Calculated properties

Task: estimate the DFT-HSE06 result for Ba3SrO4 [Pm-3m].
Answer: calculated minimum direct band gap 3.46 eV

Task: estimate the DFT-r2SCAN result for brownmillerite Sr₂In₂O₅ [No. 46].
Answer: magnetization M 0.00 μB/atom